{"compound": "orthorhombic Hf3SiB4", "space_group": "Pmmm, #47", "method": "r2SCAN", "formation energy from the elements [eV per atom]": -0.78}
{"compound": "monoclinic Cs6Br7", "space_group": "P2/m, #10", "method": "HSE06", "calculated band gap E_g [eV]": 3.21}
{"compound": "tetragonal Tm2InSi2", "space_group": "P4/mbm, #127", "method": "r2SCAN", "remark": "4f moments left out", "magnetic moment [μB per atom]": 0.00}
{"compound": "tetragonal Cu2NiAl", "space_group": "P4/mmm, #123", "system": "(110) facet, spin-unpolarized", "method": "r2SCAN", "surface energy per unit area [J m-2]": 1.95}
{"compound": "trigonal Mg2V2O7", "space_group": "P-3, #147", "method": "r²SCAN+rVV10", "magnetic moment [μB per atom]": 0.00}
{"compound": "hexagonal Sr5Bi3", "space_group": "P6_3/mcm, #193", "method": "r²SCAN+rVV10", "G [GPa]": 22, "E [GPa]": 53}
{"compound": "monoclinic Mg11As4Se5", "space_group": "C2/m, #12", "method": "HSE06", "calculated band gap E_g [eV]": 2.23}
{"compound": "hexagonal ordered Cs0.75K0.25SnP", "space_group": "P6_3mc, #186", "method": "r2SCAN", "bulk elastic modulus [GPa]": 29}
{"compound": "MgZn5O6", "space_group": "Cmc21", "method": "HSE06", "calculated band gap E_g [eV]": 2.84}
{"compound": "rhombohedral GaSCl", "space_group": "R3m, #160", "method": "r²SCAN+rVV10", "magnetic moment [μB per atom]": 0.00}
{"compound": "V2O5", "space_group": "I4/m", "lab value": "V2O5 (Pmmn): formation enthalpy -2.2969 eV/atom (298 K)", "method": "r²SCAN+D4", "formation energy from the elements [eV per atom]": -2.46}
{"compound": "tetragonal CuGa3P2S2", "space_group": "P-4m2, #115", "method": "DD-r²SCANH with spin-orbit coupling", "DD-r2SCANH minimum direct gap minus fundamental gap [eV]": 0.00}
{"compound": "La8Ga16O35Se", "space_group": "C2", "method": "r²SCANh", "calculated electronic band gap E_g with SOC included [eV]": 3.90, "density ρ [g/cc]": 5.91, "energy above the convex hull of competing phases [meV atom⁻¹]": 83}
{"compound": "monoclinic Ba2LaTaO6", "space_group": "P2_1/c, #14", "method": "r2SCAN", "calculated band gap E_g [eV]": 4.13}
{"compound": "cubic NbNi6As", "space_group": "Pm-3m, #221", "method": "r2SCAN", "mean atomic volume [Å^3/atom]": 11.7}
{"compound": "Ca2BiMnO6", "space_group": "Cmc21", "method": "HSE06", "calculated band gap E_g [eV]": 3.22}
{"compound": "hexagonal TiWC2", "space_group": "P6_3/mmc, #194", "method": "r2SCAN", "mean atomic volume [Å^3/atom]": 10.1}
{"compound": "monoclinic CuSe2O7", "space_group": "C2/c, #15", "system": "(100) facet", "method": "r²SCAN+U+rVV10", "surface energy per unit area [J m-2]": 0.27}
{"compound": "hexagonal BaPt2Au3", "space_group": "P6/mmm, #191", "method": "r2SCAN", "magnetic moment [μB per atom]": 0.00}
{"compound": "rhombohedral LiRh7O12", "space_group": "R3, #146", "system": "(0001) facet, slab: large", "method": "RPBE", "OH adsorption energy (RPBE) [eV]": 0.53, "OOH adsorption energy (RPBE) [eV]": 3.49, "E_ads(OH) − E_ads(OOH) (RPBE) [eV]": -2.96}
{"compound": "Pb2LaCl2F5", "space_group": "Cmcm", "system": "(100) surface", "method": "r²SCAN+rVV10", "E_vac − E_VBM [eV]": 7.57}
{"compound": "monoclinic Sn3WTe3Se2", "space_group": "Pc, #7", "method": "HSE06+D3", "calculated band gap E_g [eV]": 0.70}
{"compound": "Rb3SbTe3", "space_group": "P213", "method": "r²SCAN+rVV10", "Wulff-shape surface energy Σγ_hkl A_hkl/ΣA_hkl [J m-2]": 0.25, "percentage area of the main crystallographic form in the equilibrium habit [%]": 50, "Wulff shape flatness": 1, "degree of elongation of the equilibrium particle shape": 1, "equilibrium crystal shape (ECS) sphericity Ψ": 0.94, "formation energy of a 5 nm nanoparticle [eV per atom]": -0.852}
{"compound": "tetragonal Sr4Mg2RuO4", "space_group": "I4/mmm, #139", "method": "r²SCAN+rVV10", "bulk elastic modulus [GPa]": 92}